With optB86b-vdW, we obtain for ScCu2AlGa2 in Cccm (remark: doubtful: it includes the strain energy of another functional's geometry) a ΔE_mix vs. P6/mmm ScCu₂Al₃ and P6/mmm ScCu₂Ga₃ of -12.45 meV atom⁻¹.